Computed values

Q: What does rev-vdW-DF2 give for CH3F adsorbed on CoAl(110) exposing both Al and Co atoms (remark: this method missed its lab check on binding energies)?
A: The harmonic ΔG_ads at 200 °C, 10 Pa is 0.77 eV, the harmonic ΔG_ads at 300 °C, 10 Pa is 0.96 eV and the harmonic ΔG_ads at 400 °C, 10 Pa is 1.15 eV.

Task: estimate the PBE0-D3(BJ)//ωB97X-D3(BJ) result for the WCl(OH) + Cl⁺ + 2e⁻ channel in the electron ionization of gas-phase WCl2(OH) (remark: not checked against measurements; a ground state's spin is unsure).
Answer: thermochemical reaction threshold ΔE(0 K) 17.49 eV